Computed values

compound  system  method  remark  C_Q (e²qQ/h) of ¹⁷O [MHz]  asymmetry parameter η of the electric field gradient tensor
non-crystalline InGaZnO4  O atom (neighbours Zn at 1.87 Å (which has 4 O), Ga at 1.89 Å (4 O), In at 2.21 Å (6 O); 2.16 Å from the defect) at an O vacancy holding two H (charge 0; as two H on metals; the missing O was bonded to 1 In and 2 Ga; nearest metals Ga at 2.0 Å, Ga at 2.0 Å, In at 2.4 Å, Zn at 2.9 Å and Zn at 3.0 Å)  HSE06 on r2SCAN geometries  such values missed their lab check; a learned potential made the glass  4.43  0.12